Calculated properties

| Compound | Symmetry | Case | Theory | Remark | Result |
|---|---|---|---|---|---|
| copper tin oxide Cu$_2$SnO$_4$ | Fd-3m, no. 227 | - | DFT (PBE) | without LO-TO splitting | maximum zone-center phonon frequency (no LO-TO splitting) 556 1/cm |
| germanium | Ia-3, no. 206 | ε$_{biax}$ = -3% in the (111) plane, all other strains zero | r2SCAN meta-GGA | - | density of states within about 0.2 eV of the Fermi energy 0.153 states/eV per atom |